Computed values

## CaCo2As2 in I4/mmm, neutral As vacancy, 25-atom cell
DFT (LDA) results
density of states within about 0.4 eV of the Fermi level: 0.917 states/eV per atom
spin polarisation near the Fermi level: -6.39 %
net spin moment of the cell: 4.697 μB
largest spin moment on one atom: 0.529 μB

## In$_3$AsSb$_2$ in No. 1, germanium incorporated on the indium sublattice ($\mathrm{Ge_{In}}$) (next to 3 As, 2 In and 1 Sb), 1 out of 18
SOGGA results
density of states within about 0.4 eV of the Fermi level: 0.368 states/eV per atom

## Ti6PtNiSi8 in Pm, neutral Ti vacancy (site 6 of 6), 32-atom cell
optB86b-vdW results
density of states within about 0.4 eV of the Fermi level: 0.601 states/eV per atom

## V$_6$RhPt in No. 200, cobalt incorporated on the rhodium sublattice ($\mathrm{Co_{Rh}}$), 1 out of 4
HSE03 results
density of states within about 0.4 eV of the Fermi level: 0.815 states/eV per atom

## Nb$_4$Mo$_5$ in No. 164
optPBE-vdW results
density of states within about 0.4 eV of the Fermi level: 0.578 states/eV per atom

## Ti$_3$MoRh$_2$ in No. 164
BEEF-vdW results
density of states within about 0.4 eV of the Fermi level: 0.580 states/eV per atom

## SrAg$_4$ in No. 139
r2SCAN+SOC results
density of states within about 0.4 eV of the Fermi level: 0.338 states/eV per atom

## SrMg6In6 in C2/m, neutral Mg vacancy (site 2 of 2), 26-atom cell
DFT (r2SCAN) results
density of states within about 0.4 eV of the Fermi level: 0.397 states/eV per atom

## Si$_8$C$_5$Ge$_3$ in No. 8, phosphorus incorporated on the germanium sublattice ($\mathrm{P_{Ge}}$) (site 1 of 3), 1 out of 6
hybrid DFT (HSE06) results
density of states within about 0.4 eV of the Fermi level: 0.095 states/eV per atom

## L12 FePd$_3$, beryllium incorporated on the palladium sublattice ($\mathrm{Be_{Pd}}$), 1 out of 24
hybrid DFT (HSE06) results
density of states within about 0.4 eV of the Fermi level: 0.333 states/eV per atom
spin polarisation near the Fermi level: -21.03 %
net spin moment of the cell: 36.19 μB
largest spin moment on one atom: 3.877 μB

## Ca$_7$Sn$_2$GeN$_2$ in No. 65, neutral vacant calcium site ($\mathrm{Va_{Ca}}$) (site 3 of 4), 24-atom supercell
DFT (PBEsol) results
density of states within about 0.4 eV of the Fermi level: 0.420 states/eV per atom

## Zr$_4$InN in No. 10
hybrid DFT (HSE06) results
remark: doubtful: the average over energy may be far from the value at the Fermi level itself, and can even change the other way
density of states within about 0.4 eV of the Fermi level: 0.511 states/eV per atom